r2SCAN+rVV10 predicts that CsHg2S2Br (Pmmn) has an unsigned quadrupole coupling constant (QCC) of Br of 26.6 MHz and a highest NQR transition frequency for Br of 13.4 MHz.
r²SCAN gives Ti4CuAu (P4/mmm) a plasma frequency of 3.12 eV, an rms electron group velocity at EF of 3.64 ×10⁵ m/s, an electrical resistivity times electron MFP of 20.0 ×10⁻¹⁶ Ω m², a plasma frequency along the direction where it is lowest of 2.34 eV, a maximum plasma frequency of 3.44 eV and a ρλ product along the best axis of 16.3 ×10⁻¹⁶ Ω m².